Computed values

## Tl2BaTiSe4 (space group I-42m)
r2SCAN meta-GGA results
atomic volume: 30.7 Å³ per atom

## Ca2Pt (space group #225)
r2SCAN meta-GGA results
atomic volume: 27.8 Å³ per atom

## KFe2As2 (space group I4/mmm)
r2SCAN meta-GGA results
atomic volume: 21.7 Å³ per atom

## RbSc3Bi2Te2 (space group #166)
DFT (PBEsol) results
atomic volume: 29.6 Å³ per atom